Simulation summary

At the r2SCAN+SOC level, the (001) surface of NbGa in I41/amd (14.8 Å film) shows a calculated energy gap of 0.00 eV.